1. Au1 Nb1 Rh1 (I4mm, tetragonal): r2SCAN+D3(BJ) density of states within about 0.2 eV of the Fermi energy 0.574 states/eV per atom, average vF 3.878 10⁵ m/s
2. Cu2 Ga1 Ti1 (Fm-3m, cubic): HSE06 density of states within about 0.2 eV of the Fermi energy 0.316 states/eV per atom, average vF 6.674 10⁵ m/s
3. Ag2 Ge1 Te3 (010) (Imm2, orthorhombic), 13.1 Å thin film: LDA density of states within about 0.2 eV of the Fermi energy 0.295 states/eV per atom
4. Al1 Ga1 Zn2 Zr2 (11-20) (P-6m2, hexagonal), 8.5 Å thin film: PBEsol density of states within about 0.2 eV of the Fermi energy 0.627 states/eV per atom
5. N1 Ta1 V2 (010) (C2/m, monoclinic), 8.7 Å thin film: TM density of states within about 0.2 eV of the Fermi energy 0.755 states/eV per atom
6. Ba1 Pd1 Sb2 (Cmcm, orthorhombic): r2SCAN-L (remark: doubtful) density of states within about 0.2 eV of the Fermi energy 0.327 states/eV per atom
7. Al1 Ga2 La1 Pt1 (100) (Imm2, orthorhombic), 17.0 Å thin film: r2SCAN+SOC density of states within about 0.2 eV of the Fermi energy 0.531 states/eV per atom
8. Hf1 N2 Sc1 (110) (P4/mmm, tetragonal), 6.7 Å thin film: r2SCAN density of states within about 0.2 eV of the Fermi energy 0.207 states/eV per atom
9. Ir1 Sc1 Sn1 (10-10) (P-62m, hexagonal), 19.5 Å thin film: HSE06 density of states within about 0.2 eV of the Fermi energy 0.442 states/eV per atom
10. Cu2 Rh1 Se4 (P2/m, monoclinic): r2SCAN+D3(BJ)-ATM density of states within about 0.2 eV of the Fermi energy 0.430 states/eV per atom
11. Al1 Ni2 Ta1 (Fm-3m, cubic): MGGAC density of states within about 0.2 eV of the Fermi energy 0.537 states/eV per atom, average vF 3.707 10⁵ m/s
12. Bi1 Pd4 Pt4 (100) (I4/mmm, tetragonal), 16.9 Å thin film: PBEsol density of states within about 0.2 eV of the Fermi energy 1.160 states/eV per atom
13. Al4 Ni3 Ru1 (110) (P4/mmm, tetragonal), 10.4 Å thin film: r2SCAN density of states within about 0.2 eV of the Fermi energy 0.406 states/eV per atom
14. rock-salt ThN (Fm-3m), (001) surface, 15.4 Å film: r2SCAN+SOC density of states within about 0.2 eV of the Fermi energy 0.440 states/eV per atom
15. CoAg (P3m1), (11-20) surface, 5.4 Å film: HSE12 (remark: doubtful: the cells may be in different spin or electronic states, so their differences needn't come from the stated change) density of states within about 0.2 eV of the Fermi energy 0.295 states/eV per atom, near-EF spin polarization -7.26 %, maximum spin magnetic moment on a single atom 2.081 Bohr magnetons
16. Co1 Ni4 (001) (I4/m, tetragonal), 5.2 Å thin film: r2SCAN density of states within about 0.2 eV of the Fermi energy 1.144 states/eV per atom, near-EF spin polarization -75.22 %, maximum spin magnetic moment on a single atom 2.161 Bohr magnetons